Relaxed structures from a DFT study of one O atom on free-standing graphene with a divacancy

They can include metastable forms, forms that only their symmetry keeps from distorting, and reference structures, such as a clean host or a free molecule. Many lattices were held, and may come from another functional. Learned potentials proposed many of the starting structures, and made any amorphous part.

A sheet (70 C and 1 O atoms), relaxed in r2SCAN+rVV10:
71
Lattice="14.7365 0 0 -7.3683 12.7622 0 0 0 14" pbc="T T F"
C 1.76 0.054 0.002
C 4.286 0.312 0.002
C 6.741 0.348 0.002
C 9.182 0.37 0.002
C 11.606 0.402 0.001
O 13.977 0.438 0.001
C 1.724 1.541 0.001
C 4.254 1.724 0.002
C -0.723 1.791 0.001
C 6.719 1.77 0.002
C 9.165 1.788 0.002
C 11.595 1.813 0.001
C 0.547 2.378 0.001
C 2.985 2.353 0.001
C 5.484 2.466 0.002
C 7.941 2.494 0.002
C 10.384 2.512 0.002
C 12.823 2.51 0.001
C 0.587 3.828 0.001
C 3.024 3.815 0.001
C -1.874 3.915 0.001
C 5.496 3.888 0.002
C 7.948 3.919 0.003
C 10.402 3.93 0.002
C -0.621 4.577 0.001
C 1.817 4.554 0.001
C 4.261 4.576 0.002
C 6.725 4.625 0.002
C 9.178 4.638 0.002
C 11.638 4.625 0.002
C -3.076 6.036 0.002
C -0.601 6 0.001
C 1.847 5.991 0.001
C 4.298 6.026 0.002
C 6.748 6.058 0.002
C 9.195 6.057 0.002
C -1.826 6.715 0.001
C 0.629 6.71 0.001
C 3.078 6.73 0.001
C 10.437 6.749 0.002
C 5.535 6.783 0.002
C 7.974 6.779 0.002
C -1.808 8.127 0.002
C 0.643 8.136 0.001
C -4.276 8.163 0.002
C 3.103 8.166 0.001
C 5.576 8.235 0.002
C 8.002 8.216 0.002
C -3.028 8.831 0.002
C -0.579 8.842 0.001
C 1.871 8.862 0.001
C 4.333 8.91 0.001
C 9.24 8.893 0.002
C 6.822 9 0.002
C -3.002 10.241 0.002
C -5.453 10.309 0.002
C -0.574 10.263 0.002
C 1.871 10.282 0.001
C 4.346 10.339 0.001
C 6.895 10.498 0.001
C -4.198 10.931 0.002
C -1.794 10.968 0.002
C 0.64 10.985 0.001
C 3.094 11.011 0.001
C 5.581 11.099 0.001
C 8.201 11.21 0.002
C -4.287 12.329 0.002
C -1.839 12.383 0.002
C 0.603 12.407 0.002
C 3.04 12.427 0.001
C 5.455 12.492 0.001
